Simulation summary

Si dangling bond bonded to two C atoms and one N atom near the interface between nitrided SiO₂ and 4H-SiC(112̄0), 0.6 Å into the 4H-SiC from interface 2, total charge 0, reaction: Si• + HF → Si-F + H by HSE06 + transition-state theory with a kT/h prefactor (remark: one path at one site in one model; not checked against measurements) => lg(kf/s⁻¹), ZPE-corrected, at 125 °C 4.8, lg(kf/s⁻¹), ZPE-corrected, at 400 °C 8.4, log10 kr (s⁻¹, ZPE-corrected, T = 125 °C) -8.9, log10 kr (s⁻¹, ZPE-corrected, T = 400 °C) 0.3
TiSi (Pnma), off-center substitutional N at the Si site by r2SCAN => relaxation volume in a 192-site supercell -3.6 Å^3, minimum interatomic distance between the defect atom and Ti 1.90 Å, distance of the N defect atom from the centre of its site 0.80 Å, net atomic charge of the N defect atom from Bader analysis -1.64 e
gaseous Cr(PF3)3, name: tris(trifluorophosphine)chromium by binary-encounter-Bethe (BEB) theory on Hartree-Fock orbitals with an ωB97M-V threshold (remark: not checked against measurements; Hartree-Fock's electronic state may differ from DFT's; a ground state's spin is unsure) => Maxwellian-averaged ionization rate coefficient at an electron temperature of 2 eV 5.3e-16 m³/s, Maxwellian-averaged ionization rate coefficient at an electron temperature of 3 eV 2.8e-15 m³/s, Maxwellian-averaged ionization rate coefficient at an electron temperature of 5 eV 1.5e-14 m³/s, Maxwellian-averaged ionization rate coefficient at an electron temperature of 10 eV 8.5e-14 m³/s
thermal ALD of Ni2Si on Ni-terminated δ-Ni2Si(100) (axes b < a < c) from NiCp(NO), then SiHCl3, then H2, doses: 10 Pa for 2 s then 100 Pa for 10 s then 100 Pa for 10 s, with 5 s purges by a mean-field microkinetic model on r²SCAN+rVV10//rev-vdW-DF2 (worse than guessing on published processes) (remark: this model missed its lab check; the precursor already loosens a ligand as it lands; the model has no sink for the precursor's carbon, so any that stays limits growth; some by-products' volatility is assumed; self-limited growth) => net growth per cycle (GPC) of Ni at 200 °C 4.6 atoms/nm², net growth per cycle (GPC) of Si at 200 °C 2.3 atoms/nm²
clean W(110) surface, reaction HfI4 → HfI4* (between the inhibitors) at a full inhibitor layer of bis(dimethylamino)dimethylsilane (bound by SiMe2(NMe2)2 → SiC4H12N* + C2H6N*; 1.3 per nm²), cell footprint 1.48 nm², gas pressure set to 10 Pa by transition-state theory on optB88-vdW//r²SCAN+rVV10 (remark: not checked against measurements; from a constrained structure, not a true saddle; the inhibitors move aside, over an unknown barrier; the top may be a constrained point on the way into the layer; with estimated vibrations) => common logarithm of the forward reaction rate coefficient (per second, from the adsorbed state) at 250 °C -1.4
bcc V, geometry optimized at the r²SCAN level by HSE06 => G/A (ballistic) across (001) 2.16 ×10¹⁵ S/m², G/A (ballistic) across (110) 2.06 ×10¹⁵ S/m², G/A (ballistic) across (111) 2.06 ×10¹⁵ S/m²
amorphous SiO₂ with 4.1 OH/nm², band of the symmetric Si-Cl stretch of Cl bonded to Si (mixed with the skeletal bend at SiH bonded to two Cl and O; one mode per cell) at the reacting site after the step O-H* + SiHCl3 → O-SiHCl2* + HCl, in-plane cell area of 1.5 nm² by rev-vdW-DF2 (remark: such values missed their lab check in r2SCAN+rVV10; one small patch, and a learned potential made the glass; the product may have lower forms; less sure, as it couples to atoms that were held) => harmonic frequency ω 484 cm⁻¹
3C-SiC (F4̄3m), Mg interstitial defect, using elemental reference phases for the atomic chemical potentials by HSE06 (remark: a lower state may be missing; not checked against measurements) => formation energy ΔEf with the Fermi level at the center of the bandgap 4.69 eV, most stable charge state with the Fermi level at midgap 2 e, E_form at the VBM (q = +2) 2.46 eV
Cl-loss channel forming MoOBr⁻ in DEA to gaseous MoOClBr by B2GP-PLYP-D3(BJ)//ωB97X-D3(BJ) (remark: not checked against measurements; a ground state's spin is unsure) => reaction threshold energy from thermochemistry at 0 K 2.97 eV
elementary step CHCHO* + O* → CCHO* + OH* on Mo(321) by optB88-vdW//rev-vdW-DF2 (remark: not checked against measurements) => reaction energy relative to isolated adsorbed species, without coadsorbate interactions 0.18 eV
cubic diamond (C), substitutional Ce dopant, charge-neutral by PBEsol (remark: from a small supercell, whose images affect the defect strongly) => d(Ce–C) for the 4 closest C atoms 1.99 Å, Ce–C stretching force constant for the 4 nearest C neighbors 23.9 eV/Å²
aqueous-phase scission of the Si-O linkage by HF in the Si(CH₃)₂(OH)-OSiH₃ cluster representing a low-κ SiCOH dielectric, 3 additional explicit H₂O, etchant at 1 mol L⁻¹, associative reaction path by PBE0-D3(BJ)/SMD//B3LYP-D4 (remark: this method missed its lab check) => Gibbs free energy of activation ΔG‡ at 25 °C for the greatest climb from the reactants or any previously reached minimum 84.2 kJ/mol, log10(k_Eyring/s⁻¹) per bond at 25 °C with 1 mol/L etchant -2.0
Si₃N₄, primary N recoil, 182-atom β-Si₃N₄ cell at 0 K, struck atom outside the threefold axes with 3 bonds to Si, momentum directed along [0.1 -0.05 -0.05 1], 38° from the direction of a bonded neighbour, Si atom at forward distance 1.4 Å and lateral offset 1.1 Å by r²SCAN molecular dynamics => peak displacement of the struck atom (11.9 eV recoil) 1.36 Å, peak displacement of the struck atom (14.3 eV recoil) 1.57 Å, peak displacement of the struck atom (17.2 eV recoil) 1.85 Å, peak displacement of the struck atom (18.8 eV recoil) 2.04 Å, peak displacement of the struck atom (20.6 eV recoil) 4.11 Å
the reaction CHCHCHCHC* + O* → CCHCHCHC* + OH* on Co(0001) by rev-vdW-DF2 (remark: the program warned about an electronic state) => dTS(C-H), breaking bond 1.41 Å, length of the forming H-O bond in the transition state 1.30 Å, abs(ν_imag) at the TS, rigid slab 1509 cm⁻¹, net Bader charge on the adsorbate in the activated complex -1.69 e, zero-point energy contribution to the forward activation barrier -0.12 eV
a 3-atom Sb cluster on monolayer MoS2, lowest form found, unreacted with the surface by rev-vdW-DF2 (remark: the same calculation in r2SCAN+rVV10 missed its lab check) => Eb/n relative to isolated adatoms (positive = attractive) 1.63 eV, binding energy of one atom to the rest of the adsorbed cluster, relative to an isolated adatom (positive if bound) 2.20 eV, binding energy per atom relative to free atoms (positive = bound) 2.13 eV
a-InGaZnO₄, In atom (bonded to 5 O and 1 H; to 5 O without the defect; 2.06 Å from the defect) at an O vacancy holding two H (charge +2; as one H on metal and a hydroxyl; the missing O was bonded to 3 In; nearest metals In at 2.0 Å, In at 2.1 Å, In at 2.3 Å, Zn at 3.1 Å and In at 3.2 Å) by LAK on r²SCAN geometries (remark: such values missed their lab check, which had only other elements; a learned potential made the glass) => ¹¹⁵In C_Q -173 MHz
RhSi (Pnma), O migration by the interstitial mechanism, in the fastest direction, along [010], under 1 bar of O2, as if the solution stayed dilute and no compound formed by RPBE + harmonic transition-state theory on rescaled r²SCAN geometries and vibrations (remark: not checked against measurements; rough, as the barrier is comparable to kT) => log₁₀ of the permeability Φ (atoms m⁻¹ s⁻¹) at 100 °C 6.8, log₁₀ of the permeability Φ (atoms m⁻¹ s⁻¹) at 400 °C 11.5, log₁₀ of the permeability Φ (atoms m⁻¹ s⁻¹) at 800 °C 13.8
indium zinc oxide (amorphous, 1 In per 3 Zn), Zn atom (bonded to 4 O and 1 H; to 4 O without the defect; 1.71 Å from the defect) at interstitial H (charge -1; as H on metal; nearest metals Zn at 1.7 Å, Zn at 1.7 Å, Zn at 2.6 Å, Zn at 2.6 Å and Zn at 2.7 Å) by r2SCAN (remark: not checked against measurements; a learned potential made the glass; usually not the lowest form at this charge; without the cell's charged background, about 0.2 eV higher per unit of positive charge; with the core hole its sign may differ) => initial-state zinc 1s core-electron binding energy minus its mean value in the film without defects 0.29 eV, change in the atom's initial-state Zn 1s binding energy on introducing the defect -0.01 eV
reaction SiCl2N(C(CH3)(NCH3))(CH3)* → Me-amd* + SiCl2* on Ni/Si-terminated NiSi(010) (axes b < a < c), Me-amd: N,N'-dimethylacetamidinate by rev-vdW-DF2 (remark: not checked against measurements) => reaction energy relative to isolated adsorbed species, without coadsorbate interactions -0.59 eV
SiH₄ adsorbed on the hydroxylated (110) surface of rutile SnO₂ carrying 4.7 terminal and 4.7 bridging OH per nm², non-dissociative adsorption, θ = 0.78 nm⁻² by HSE06-D3//r²SCAN+rVV10 (remark: not checked against measurements; depends on the slab's thickness) => adsorption energy (negative if bound) -0.31 eV
splitting of molecularly adsorbed P2 into 2 P adatoms on Al/Ir-terminated IrAl(110) by harmonic transition-state theory on rev-vdW-DF2 (remark: this method missed its lab check on barriers; no saddle, and the path may rise further) => lg(k_rev/s⁻¹) at 300 °C, site-normalised, unit coverages 11.3
indium gallium oxide (amorphous, 1 In per 1 Ga), Ga atom (bonded to 5 O at 1.84 to 2.18 Å), melt-quench model no. 1, without defects by r²SCAN with semicore states (remark: such values missed their lab check; a learned potential made the glass) => C_Q(⁷¹Ga) -16.5 MHz
a single Rh adatom on Rh(111) with Zr in a quarter of its top layer by PBEsol (remark: the added element's arrangement is assumed) => adatom–Zr bond length (shortest) at the lowest-barrier diffusion transition state 2.38 Å, adatom height at the transition state of the easiest hop, relative to the clean surface's outermost atom 1.80 Å, Bader partial charge at the lowest-barrier hop's transition state -0.32 e, adatom local spin magnetic moment, magnitude, by Hirshfeld analysis at the saddle of the minimum-barrier hop 0.00 Bohr magnetons
HfO₂ in the tetragonal P42/nmc structure with Sr replacing 6.25% of the cations, charge-balanced by vacancies on 3.12% of the O sites, on a (001) polar-phase template at 0% epitaxial strain, in its own energetically favored orientation, one Hf₃₀Sr₂O₆₂ quasirandom configuration by PBEsol (remark: not checked against measurements; the tetragonal cell is distorted, and is tetragonal only on average) => shortest axis of the pseudocubic unit cell 5.023 Å, intermediate-length cell edge in the pseudocubic setting 5.093 Å, longest pseudocubic lattice parameter 5.254 Å